Calculated properties

| crystal | symmetry | functional | formation energy [eV/atom] |
|---|---|---|---|
| GaBAl4N6 | Cm | r2SCAN+D3(BJ)-ATM | -1.30 |